Q: What does PET-OMat-S+D3(BJ) (machine-learned potential) give for SrCuBiSe3 (P21/m)?
A: The lowest optical-branch frequency at the BZ center (negative for an imaginary mode) is 37.22 cm^-1.

Task: estimate the DFT (PBEsol) result for tetragonal Nb8Ir (I4/mmm, tetragonal).
Answer: lowest optical-branch frequency at the BZ center (negative for an imaginary mode) 104.9 cm^-1

Task: estimate the PET-MAD-S 1.6 (machine-learned potential) result for rhombohedral Y4Ir2Pd (R-3m, rhombohedral).
Answer: lowest optical-branch frequency at the BZ center (negative for an imaginary mode) 70.98 cm^-1

Task: estimate the EAM (force field) result for Pt8Ag (I4/mmm).
Answer: lowest optical-branch frequency at the BZ center (negative for an imaginary mode) -32.65 cm^-1

Task: estimate the MACE-MPA-0 (machine-learned potential) result for monoclinic Sc4BBr3Cl2 (C2/m, monoclinic).
Answer: lowest optical-branch frequency at the BZ center (negative for an imaginary mode) 60.66 cm^-1

Task: estimate the rVV10 result for monoclinic Hf3V2S10 (C2/m, monoclinic).
Answer: lowest optical-branch frequency at the BZ center (negative for an imaginary mode) 40.47 cm^-1

Q: What does DFT (PBEsol) give for orthorhombic Hf2ZrTaSi2 (Fmm2, orthorhombic)?
A: The lowest optical-branch frequency at the BZ center (negative for an imaginary mode) is 108.6 cm^-1.

Q: What does DFT (PBEsol) give for tetragonal Ta4NbGe3 (I4/mcm, tetragonal)?
A: The lowest optical-branch frequency at the BZ center (negative for an imaginary mode) is 74.47 cm^-1.

Task: estimate the SevenNet-0 (machine-learned potential) result for tetragonal V5MnFe4 (P4/mmm, tetragonal).
Answer: lowest optical-branch frequency at the BZ center (negative for an imaginary mode) 43.45 cm^-1

Task: estimate the DFT (PBEsol) result for monoclinic SrCa5O6 (C2/m, monoclinic).
Answer: lowest optical-branch frequency at the BZ center (negative for an imaginary mode) 150.9 cm^-1

Q: What does DFT (PBEsol) give for rhombohedral NaHgF3 (R3c, rhombohedral)?
A: The lowest optical-branch frequency at the BZ center (negative for an imaginary mode) is 79.37 cm^-1.

Task: estimate the DFT (PBEsol) result for orthorhombic Ga5P2AsSb2 (Imm2, orthorhombic).
Answer: lowest optical-branch frequency at the BZ center (negative for an imaginary mode) 46.63 cm^-1

Task: estimate the SevenNet-0 (machine-learned potential) result for orthorhombic MgHg2S3 (Cmc21, orthorhombic).
Answer: lowest optical-branch frequency at the BZ center (negative for an imaginary mode) 27.71 cm^-1

Task: estimate the DFT (PBEsol) result for tetragonal RhCo4Ga5 (P4/mmm, tetragonal).
Answer: lowest optical-branch frequency at the BZ center (negative for an imaginary mode) 73.07 cm^-1

Q: What does PET-OMat-S (machine-learned potential) give for monoclinic IrPt2B2 (C2/m, monoclinic)?
A: The lowest optical-branch frequency at the BZ center (negative for an imaginary mode) is 25.54 cm^-1.

Q: What does DFT (PBEsol) give for hexagonal Y2Fe3Si (P63/mmc, hexagonal)?
A: The lowest optical-branch frequency at the BZ center (negative for an imaginary mode) is 95.72 cm^-1.

Task: estimate the DFT (PBEsol) result for tetragonal YHfNi (P4/nmm, tetragonal).
Answer: lowest optical-branch frequency at the BZ center (negative for an imaginary mode) 79.99 cm^-1

Task: estimate the DFT (PBEsol) result for tetragonal TiNi3Zn2 (P4/mmm, tetragonal).
Answer: lowest optical-branch frequency at the BZ center (negative for an imaginary mode) 106.0 cm^-1

Task: estimate the MACE-MPA-0 (machine-learned potential) result for tetragonal GdScSb (P4/nmm, tetragonal).
Answer: lowest optical-branch frequency at the BZ center (negative for an imaginary mode) 53.20 cm^-1

Task: estimate the rVV10 result for monoclinic Hf2TiTe6 (C2/m, monoclinic).
Answer: lowest optical-branch frequency at the BZ center (negative for an imaginary mode) 41.68 cm^-1

Q: What does PET-OMat-S (machine-learned potential) give for monoclinic Rh2In5 (C2/m, monoclinic)?
A: The lowest optical-branch frequency at the BZ center (negative for an imaginary mode) is 63.44 cm^-1.

Task: estimate the PET-OMat-S (machine-learned potential) result for orthorhombic AuCu3 (Pmmm, orthorhombic).
Answer: lowest optical-branch frequency at the BZ center (negative for an imaginary mode) 89.46 cm^-1

Task: estimate the bond-order (force field) result for monoclinic Cd2ZnTe3 (C2, monoclinic).
Answer: lowest optical-branch frequency at the BZ center (negative for an imaginary mode) 58.82 cm^-1

Task: estimate the PET-MAD-S 1.6 (machine-learned potential) result for hexagonal YPd2Sn (P63/mmc, hexagonal).
Answer: lowest optical-branch frequency at the BZ center (negative for an imaginary mode) 61.17 cm^-1

Task: estimate the MACE-MPA-0 (machine-learned potential) result for orthorhombic Pt3Ni4 (Immm, orthorhombic).
Answer: lowest optical-branch frequency at the BZ center (negative for an imaginary mode) 61.32 cm^-1

Q: What does DFT (PBEsol) give for tetragonal MoRhPt (I4mm, tetragonal)?
A: The lowest optical-branch frequency at the BZ center (negative for an imaginary mode) is 119.4 cm^-1.

Task: estimate the r2SCAN meta-GGA result for orthorhombic PdSnS (Pca21, orthorhombic).
Answer: lowest optical-branch frequency at the BZ center (negative for an imaginary mode) 85.04 cm^-1

Q: What does DFT (PBEsol) give for NbMnCoGa (F-43m)?
A: The lowest optical-branch frequency at the BZ center (negative for an imaginary mode) is 207.0 cm^-1.

Task: estimate the PET-MAD-S 1.6+D3(BJ) (machine-learned potential) result for trigonal Li2BaSrSb2 (P-3m1, trigonal).
Answer: lowest optical-branch frequency at the BZ center (negative for an imaginary mode) 73.66 cm^-1

Task: estimate the PET-OMat-S (machine-learned potential) result for TiNiAl2 (P3m1).
Answer: lowest optical-branch frequency at the BZ center (negative for an imaginary mode) 101.5 cm^-1

Task: estimate the MACE-MPA-0 (machine-learned potential) result for rhombohedral Co2Cu5 (R-3m, rhombohedral).
Answer: lowest optical-branch frequency at the BZ center (negative for an imaginary mode) 48.51 cm^-1

Q: What does DFT (PBEsol) give for trigonal HgGeSe (P3m1, trigonal)?
A: The lowest optical-branch frequency at the BZ center (negative for an imaginary mode) is 69.06 cm^-1.